Within PBEsol, a tellurium-on-arsenic substitution (Te_As) (site 1 of 2) in ordered GaP0.25As0.75 [Amm2] (1-in-12 doping, with -1.5% equibiaxial strain parallel to (001)) is found to have a lattice constant a of 3.905 Å, a lattice constant b of 7.806 Å, a lattice constant c of 11.52 Å, a mean distance from the doped site to its 4 nearest neighbours of 2.650 Å and a change in volume per atom of 1.576 %.
A neutral cadmium-site vacancy (V_Cd) in ordered Cd0.25Hg0.25Zn0.5S [R3m] (supercell size: 32 atoms) was studied in PBEsol (remark: doubtful: the moment doesn't fit the electron count, so bands are partly filled on this k-mesh), where its net spin moment of the cell equals 0.671 μB and its largest spin moment on one atom equals 0.086 μB.
A slab model of the (11-20) surface of AgAl3 (around 10 Å in thickness) was studied in PBEsol, where its work function equals 4.18 eV.
Within r²SCAN, F substituting for O (site 4 of 5) in AlPb2TaO6 [Pmm2] (8.33% F) (remark: doubtful) is found to have a net spin moment of the cell of 0.117 μB and a largest spin moment on one atom of 0.024 μB.
Within PET-OMAD-S (machine-learned potential), ordered Sr0.25Ca0.75Pb3 [Im-3m] is found to have a transverse speed of sound in a polycrystal of 1.248 km/s and an elastic Debye temperature of 135.4 K.
When Mg0.5Zn0.5O (alloy) is measured, the band gap is 4.5 eV (film). MgZnO2 [P3m1] was studied in r²SCAN, where its calculated widest gap near the Fermi level equals 2.123 eV and its calculated gap between filled and empty levels equals 2.123 eV.
A free-standing 2D crystal of In4Ga2SeS5 was studied in PBE, where its mean distance to the nearest neighbour equals 2.485 Å, its height between the outermost atoms equals 5.170 Å, its lattice constant a equals 3.844 Å, its lattice constant b equals 20.00 Å, its mean distance from Se to its 3 nearest neighbours equals 2.513 Å and its mean distance from S to its 3 nearest neighbours equals 2.511 Å.
A (100) film of MnAlGe (about 10 Å thick, with Cr for the outermost Mn) was studied in PBE, where its work function equals 4.45 eV.
Within MACE-MPA-0 (machine-learned potential), the (001) facet of rutile CoF2 (4.8 Å slab) is found to have a surface energy of 0.74 J/m2.
The (110) facet of white tin (Sn) (8.2 Å slab) was studied in PBEsol, where its density of states within about 0.2 eV of the Fermi level equals 0.667 states/eV per atom.
Within PBE, a slab model of the (110) surface of BN (around 9 Å in thickness) is found to have a lattice constant a of 2.562 Å, a lattice constant b of 3.623 Å, a mean distance to the nearest neighbour of 1.526 Å and a height between the outermost atoms of 7.689 Å.
The (11-20) surface of Sn2CGe [R3m] (7.8 Å film) was studied in PBE, where its ionization energy equals 4.12 eV.
Within PBEsol, the (010) facet of ZrP2 [Pnma] (7.0 Å slab) is found to have a density of states within about 0.2 eV of the Fermi level of 0.304 states/eV per atom.
Within PBEsol, LaYAl2O6 [R32] is found to have a volume of 10.6 Å³/atom.
Within PBE+D3(BJ), wurtzite GeC [P63mc] is found to have a volume of 12.2 Å³/atom.
A sheet of SnGe3N2Br2 was studied in SCAN (remark: doubtful: it includes the strain energy of another functional's geometry), where its formation energy equals -0.07 eV/atom.